Formula; Space group; Case; Functional; V/N [Å³ per atom]
In4S5Se; C2; +2.4% biaxial strain in the (010) plane; SevenNet-0+D3(BJ) (machine-learned potential); 23